Computed values

Calculations on a Sc_Al-N_i pair in w-AlN (net charge -1 e) with r2SCAN (remark: such values missed their lab check, which had only other elements) yield an initial-state chemical shift of the aluminum 2p binding energy for one atom 2.4 Å from the centre of the defect, referenced to the perfect lattice of -0.78 eV, an initial-state chemical shift of the aluminum 2p binding energy for one atom 2.5 Å from the centre of the defect, referenced to the perfect lattice of -0.99 eV, an aluminum 2p initial-state core-level shift (CLS) in binding energy with respect to the pristine crystal, for the one atom with the lower value among 2 inequivalent types 2.9 Å from the center of the defect of -1.00 eV, an initial-state ΔE_B(Al 2p) w.r.t. perfect crystal (one atom at r = 2.9 Å from defect center, higher-valued of 2 site types at this r) of -0.56 eV, an initial-state chemical shift of the aluminum 2p binding energy for one atom 3.6 Å from the centre of the defect, referenced to the perfect lattice of -0.35 eV and an initial-state chemical shift of the aluminum 2p binding energy for one atom 3.8 Å from the centre of the defect, referenced to the perfect lattice of -0.43 eV.